{"formula": "pyrite-type ZnSe2", "xc": "Slack's formula on r2SCAN+rVV10's elastic constants", "lattice thermal conductivity at 300 K by Slack's formula [W/(m K)]": 2.9}
{"formula": "BiAsTeSe2", "sg": "R3m", "xc": "Slack's formula on r2SCAN+rVV10's elastic constants", "lattice thermal conductivity at 300 K by Slack's formula [W/(m K)]": 4.1}
{"formula": "K2TeS3", "sg": "P2_1/c", "xc": "Slack's formula on r2SCAN+rVV10's elastic constants", "lattice thermal conductivity at 300 K by Slack's formula [W/(m K)]": 0.6}
{"formula": "SrAgAsO4", "sg": "Cmcm", "xc": "Slack's formula on r2SCAN's elastic constants", "lattice thermal conductivity at 300 K by Slack's formula [W/(m K)]": 1.0}